| Crystal | Symmetry | Theory | Average volume per atom [Å³/atom] |
|---|---|---|---|
| Y2PtIn | #123 | PET-OMAD-S (machine-learned potential) | 23.1 |
| Be3ZnSe3Te | Pm | PBEsol | 19.5 |